Computed values

Compound, Space group, Case, Theory, Remark, Mean electron effective mass [electron masses]
Cs2InSb, P21/m, +1% [010] uniaxial strain, AM05, doubtful, 0.62
C18H10Br2N2, P21/c, -, PBEsol+D3(BJ), doubtful, 4.18